Simulation summary

hybrid DFT (HSE06) run on (001)-oriented CH3NH3AsO2·H2O surface in P21, H-terminated, with 2 H (out of 3 H) and C beneath, from the bulk band edges finished: E_vac − E_CBM = -0.12 eV
r²SCAN+U run on Ce2NCl3 in Ibam, (010) surface, ending in Cl over Ce, from the bulk band edges finished: E_vac − E_CBM = 3.16 eV
hybrid DFT (HSE06) run on (10-1)-oriented MnTe2S6 surface in C2/m, terminated by half a plane of S, with half a plane of Te, half a plane of S, half a plane of Mn, half a plane of S, half a plane of Te, half a plane of S and S beneath, from the bulk band edges finished: E_vac − E_CBM = 5.17 eV
r²SCAN+U run on (100)-oriented Co(BF4)F surface in C2/c, F-terminated, with F and CoBF beneath, from the bulk band edges finished: E_vac − E_CBM = 4.08 eV